DFT results

compound, system, functional, remark, "mean initial-state F 1s binding energy shift of 3 atoms at 2.3 Å from the defect centre, relative to the pristine crystal [eV]", "mean initial-state Ca 2p binding energy shift of 3 atoms at 2.9 Å from the defect centre, relative to the pristine crystal [eV]", "mean initial-state F 1s binding energy shift of 3 atoms at 2.9 Å from the defect centre, relative to the pristine crystal [eV]", "initial-state shift in F 1s core-electron binding energy (ΔCEBE) from its perfect-crystal value, for a single atom 3.5 Å from the defect center [eV]", "mean initial-state F 1s binding energy shift of 3 atoms at 3.6 Å from the defect centre, relative to the pristine crystal [eV]", "initial-state shift in F 1s core-electron binding energy (ΔCEBE) from its perfect-crystal value, for a single atom 4.0 Å from the defect center [eV]"
fluorite CaF₂, "Y dopant on a Ca site neighboring an O dopant on a F site, charge 0", DFT (r2SCAN), "such values missed their lab check, which had only other elements", 0.27, -0.35, 0.34, 0.16, -0.14, -0.05